Calculated properties

[r2SCAN+rVV10] Si(100)-(2×1), with one NH2 and one H on each dimer, and every NH2 on the same side of the row, gain peak (mostly the symmetric N-H stretch of weakly hydrogen-bonded NH2 bonded to Si) in the infrared difference spectrum (after less before, reacting groups only, field normal to the surface, 20 cm-1 line width) of the step N-H* + MoO2Cl2 → N-MoO2Cl* + HCl, 1.2 nm² cell (remark: not checked against measurements; this method's intensities are noisy on Si and Ge, and weak ones by twofold or more; the product may have lower forms): ΔI_IR gained per cell (equal-height single line) = 8.5 km/mol